Simulation summary

formula & symmetry & system & theory & remark & result \\
\hline
ZrMnY$_{2}$S$_{6}$ & #146 & neutral native S interstitial (S$_{i}$), 30-atom cell & DFT-PBEsol & - & net spin moment of the cell 15 μB; largest spin moment on one atom 4.179 μB \\
cubic Cu$_{3}$N & - & Co dopant on a Cu site (Co$_{Cu}$), 1 in 24 & WC & - & net spin moment of the cell 2.002 μB; largest spin moment on one atom 1.558 μB \\
orthorhombic perovskite ZrCaO$_{3}$ & - & Er dopant on a Ca site (Er$_{Ca}$), 1 in 8 & DFT-r2SCAN & doubtful & net spin moment of the cell 2.105 μB; largest spin moment on one atom 2.609 μB \\
Ni$_{2}$MgO$_{4}$ & #141 & Ga dopant on a Mg site (Ga$_{Mg}$), 1 in 4 & r²SCAN+rVV10 & - & net spin moment of the cell 9 μB; largest spin moment on one atom 1.076 μB \\
LiVPO5 & Pnma & Mg substituting for Li, 1 in 4 & PBEsol+U & - & net spin moment of the cell 5 μB; largest spin moment on one atom 1.381 μB \\
beta-TiAl$_{2}$O$_{5}$ & - & Ni dopant on an Al site (Ni$_{Al}$), 12.5% Ni & DFT-r2SCAN & doubtful: the run may have ended in a false, metastable or unconverged electronic or spin state & net spin moment of the cell 3 μB; largest spin moment on one atom 2.006 μB \\
InGd$_{3}$O$_{6}$ & #36 & Sn dopant on an In site (Sn$_{In}$), 1 in 4 & DFT-PBEsol & doubtful & net spin moment of the cell 83.07 μB \\
ZnCdMg$_{2}$O$_{4}$ & #6 & Ag dopant on a Cd site (Ag$_{Cd}$) (site 1 of 2), 1 in 4 & mTASK & - & net spin moment of the cell 1 μB; largest spin moment on one atom 0.343 μB \\